First-principles data

Crystal & Case & Functional & Length of the new Ti-O bond in the product [Å] \\
\hline
α-cristobalite SiO2(101) with 4.9 single silanols per nm² & reaction Zn-O-H* + Ti(OMe)4 → Zn-O-Ti(OMe)3* + MeOH (next cycle's ligand exchange; following O-H* + ZnMe2 → O-ZnMe* + CH4 and then O-ZnMe* + H2O → O-Zn(OH)* + CH4; the grafted Zn is bonded to one O and one OH of the surface), 1.63 nm² cell & r2SCAN+rVV10 & 1.74 \\